BaCuAs (#187), in the BaPdAs lattice by r2SCAN-L (remark: doubtful: the gap is so narrow that the bands may be crossed or inverted) -> calculated lowest direct bandgap 0.570 eV